DFT results

One impact of a neutral 25 eV Ar atom on aminated monoclinic HfO<sub>2</sub>(001) with 3.8 bridging NH<sub>2</sub> and 3.8 bridging OH per nm² (incident along the normal, aimed at a point 0.1 Å from the highest Hf atom, on a line that passes 1.90 Å from H 1.2 Å above the top and 1.82 Å from N 0.4 Å above the top, slab at 0 K, depths below the host's highest atom, negative above it) was studied in r²SCAN molecular dynamics (remark: one trajectory, not a mean), where its total kinetic energy of the slab atoms after 37.6 fs equals 8.50 eV, its total kinetic energy of the slab atoms after 46.6 fs equals 9.11 eV, its total kinetic energy of the slab atoms after 55.6 fs equals 7.34 eV, its total kinetic energy of the slab atoms after 64.6 fs equals 5.93 eV, its total kinetic energy of the slab atoms after 73.6 fs equals 4.85 eV and its total kinetic energy of the slab atoms after 82 fs equals 4.55 eV.